Simulation summary

LAK on r2SCAN geometries gives anatase TiO2:Ta (I41/amd) with Ta_Ti on 3.12% of Ti sites, 9.1×10²⁰ cm⁻³ (periodic dopants in charge state q = 0, undoped lattice parameters from r2SCAN, w/o SOC) (remark: not checked against measurements) a penetration of the Fermi level into the conduction band of the impurity-free host with as many electrons in a uniform positive background of 0.308 eV.
LAK on r2SCAN geometries predicts that crystalline Si3Ge (P-4m2) with 3.8×10²⁰ cm⁻³ of Bi impurities at 3.12% Ge-site occupancy (chemically ordered alloy, periodic neutral impurities, r2SCAN lattice of the undoped host, spin-orbit coupling neglected) (remark: not checked against measurements; the sampled k-points may miss some valleys) has a penetration of the Fermi level into the conduction band of the impurity-free host with as many electrons in a uniform positive background of 0.266 eV.